- the gas-phase ion-pair formation e⁻ + Ru(CO)3(PMe3) → Ru(CO)2(PMe3)⁻ + CO⁺ + e⁻: r2SCAN-D4//ωB97X-D3(BJ) (remark: not checked against measurements) thermochemical threshold Eth(0 K) 14.73 eV
- gas-phase electron-impact dissociative ionization e + GeCl2(NH2)2 → GeCl2(NH2)⁺ + NH2 + 2e: PBE0-D3(BJ)//ωB97X-D3(BJ) (remark: not checked against measurements) thermochemical threshold Eth(0 K) 11.19 eV
- gas-phase EI fragmentation pathway WFCl + e⁻ → WCl + F⁺ + 2e⁻: B2GP-PLYP-D3(BJ)//ωB97X-D3(BJ) (remark: not checked against measurements; includes a large, rough spin-orbit shift; a ground state's spin is unsure) thermochemical threshold Eth(0 K) 23.52 eV
- reaction SiI2(g) + e⁻ → SiI(g) + I⁻(g): B2GP-PLYP-D3(BJ)//ωB97X-D3(BJ) (remark: not checked against measurements) thermochemical threshold Eth(0 K) -0.08 eV
- the gas-phase dissociative ionization e⁻ + MnO(OH) → Mn(OH) + O⁺ + 2 e⁻: CCSD(T)//ωB97X-D3(BJ) (remark: not checked against measurements) thermochemical threshold Eth(0 K) 17.59 eV
- gas-phase dissociative electron attachment e⁻ + InMeF(dmp) → InMe(dmp) + F⁻, dmp: 3-dimethylaminopropyl: ωB97M-V//ωB97X-D3(BJ) (remark: not checked against measurements) thermochemical threshold Eth(0 K) 2.14 eV
- the gas-phase dissociative electron attachment e⁻ + SnHBr2 → SnBr2⁻ + H: r2SCAN-D4//ωB97X-D3(BJ) (remark: not checked against measurements) thermochemical threshold Eth(0 K) -0.59 eV
- gas-phase dissociative ionization e⁻ + Nb(NMe2) → Nb⁺ + NMe2 + 2 e⁻: CCSD(T)//ωB97X-D3(BJ) (remark: not checked against measurements; an atom's spin-orbit lowering may be too small) thermochemical threshold Eth(0 K) 10.33 eV
- gas-phase ion-pair formation e⁻ + ZnEt(SH) → ZnEt⁺ + SH⁻ + e⁻: CCSD(T)//ωB97X-D3(BJ) (remark: not checked against measurements) thermochemical threshold Eth(0 K) 8.43 eV
- gas-phase dissociative electron attachment e⁻ + Mo(NtBu)(NH2) → Mo(NH2) + NtBu⁻: B2GP-PLYP-D3(BJ)//ωB97X-D3(BJ) (remark: not checked against measurements; a structure keeps a stray imaginary mode) thermochemical threshold Eth(0 K) 4.77 eV
- gas-phase dissociative ionization e⁻ + SiMe(OEt)3 → Si(OEt)3⁺ + CH3 + 2 e⁻: B2GP-PLYP-D3(BJ)//ωB97X-D3(BJ) (remark: not checked against measurements) thermochemical threshold Eth(0 K) 9.76 eV
- the gas-phase dissociative ionization e⁻ + AlMe(nBu) → AlMe + nBu⁺ (rearranged) + 2 e⁻: B2GP-PLYP-D3(BJ)//ωB97X-D3(BJ) (remark: not checked against measurements) thermochemical threshold Eth(0 K) 8.71 eV
- formation of the CuBr⁺/Cl⁻ ion pair in electron collisions with free CuClBr molecules: ωB97M-V//ωB97X-D3(BJ) (remark: not checked against measurements) thermochemical threshold Eth(0 K) 8.41 eV
- gas-phase electron-impact dissociative ionization e + BH(NH2)2 → BH(NH2)⁺ + NH2 + 2e: B2GP-PLYP-D3(BJ)//ωB97X-D3(BJ) (remark: not checked against measurements) thermochemical threshold Eth(0 K) 12.33 eV
- SbCl⁺ formation from gas-phase SbFCl (e⁻ + SbFCl → SbCl⁺ + F + 2e⁻): CCSD(T)//ωB97X-D3(BJ) (remark: not checked against measurements) thermochemical threshold Eth(0 K) 12.73 eV
- gas-phase EI fragmentation pathway GeH2(NH2)2 + e⁻ → GeH(NH2)2 + H⁺ + 2e⁻: r2SCAN-D4//ωB97X-D3(BJ) (remark: not checked against measurements) thermochemical threshold Eth(0 K) 16.87 eV
- the gas-phase dissociative ionization e⁻ + BHMe2 → BHMe + CH3⁺ + 2 e⁻: PBE0-D3(BJ)//ωB97X-D3(BJ) (remark: not checked against measurements) thermochemical threshold Eth(0 K) 14.35 eV
- the gas-phase dissociative electron attachment e⁻ + HfCl(OMe) → Hf(OMe) + Cl⁻: ωB97M-V//ωB97X-D3(BJ) (remark: not checked against measurements; the spin-orbit correction may lower a closed shell slightly too much) thermochemical threshold Eth(0 K) 1.66 eV
- gas-phase dissociative ionization e⁻ + AuMe(PMe3) → AuMe⁺ + PMe3 + 2 e⁻: r2SCAN-D4//ωB97X-D3(BJ) (remark: not checked against measurements) thermochemical threshold Eth(0 K) 11.55 eV
- formation of the SiH2(OAc)⁺/H⁻ ion pair in electron collisions with free SiH3(OAc) molecules: B2GP-PLYP-D3(BJ)//ωB97X-D3(BJ) (remark: not checked against measurements) thermochemical threshold Eth(0 K) 9.39 eV
- gas-phase dissociative ionization e⁻ + dmae → (CH3)2NCH2CH2 + O⁺ + 2 e⁻, parent molecule: 2-dimethylaminoethoxyl radical: r2SCAN-D4//ωB97X-D3(BJ) (remark: not checked against measurements) thermochemical threshold Eth(0 K) 17.89 eV
- gas-phase EI fragmentation pathway WF5(SH) + e⁻ → WF4(SH) + F⁺ + 2e⁻: B2GP-PLYP-D3(BJ)//ωB97X-D3(BJ) (remark: not checked against measurements) thermochemical threshold Eth(0 K) 21.59 eV
- CoF2⁺ formation from gas-phase CoHF2 (e⁻ + CoHF2 → CoF2⁺ + H + 2e⁻): r2SCAN-D4//ωB97X-D3(BJ) (remark: not checked against measurements) thermochemical threshold Eth(0 K) 12.26 eV
- gas-phase DEA channel InCl3(AsH3) + e⁻ → InCl3⁻ + AsH3: r2SCAN-D4//ωB97X-D3(BJ) (remark: not checked against measurements) thermochemical threshold Eth(0 K) -1.95 eV
- gas-phase dissociative electron attachment e⁻ + InMe(NEtMe) → In(NEtMe) + CH3⁻: ωB97M-V//ωB97X-D3(BJ) (remark: not checked against measurements) thermochemical threshold Eth(0 K) 0.77 eV
- HfO⁺ formation from gas-phase HfO2 (e⁻ + HfO2 → HfO⁺ + O + 2e⁻): PBE0-D3(BJ)//ωB97X-D3(BJ) (remark: not checked against measurements) thermochemical threshold Eth(0 K) 13.17 eV
- the gas-phase dissociative ionization e⁻ + MgH(OMe) → MgH⁺ + OCH3 + 2 e⁻: PBE0-D3(BJ)//ωB97X-D3(BJ) (remark: not checked against measurements) thermochemical threshold Eth(0 K) 10.92 eV
- gas-phase dissociative electron attachment e⁻ + SiCl2(NHtBu) → SiCl2⁻ + NHtBu: r2SCAN-D4//ωB97X-D3(BJ) (remark: not checked against measurements) thermochemical threshold Eth(0 K) 1.30 eV
- the gas-phase dissociative ionization e⁻ + IrH(CO)4 → IrH(CO)3⁺ + CO + 2 e⁻: ωB97M-V//ωB97X-D3(BJ) (remark: not checked against measurements; far from the other functionals) thermochemical threshold Eth(0 K) 9.46 eV
- gas-phase dissociative ionization e⁻ + MoCpH → MoCp⁺ + H + 2 e⁻: B2GP-PLYP-D3(BJ)//ωB97X-D3(BJ) (remark: not checked against measurements; a ground state's spin is unsure) thermochemical threshold Eth(0 K) 8.81 eV
- PbO⁺ formation from gas-phase PbOCl (e⁻ + PbOCl → PbO⁺ + Cl + 2e⁻): B2GP-PLYP-D3(BJ)//ωB97X-D3(BJ) (remark: not checked against measurements) thermochemical threshold Eth(0 K) 11.00 eV
- gas-phase DEA channel Ge(SiH3)3 + e⁻ → Ge(SiH3)2⁻ + SiH3: B2GP-PLYP-D3(BJ)//ωB97X-D3(BJ) (remark: not checked against measurements) thermochemical threshold Eth(0 K) 0.48 eV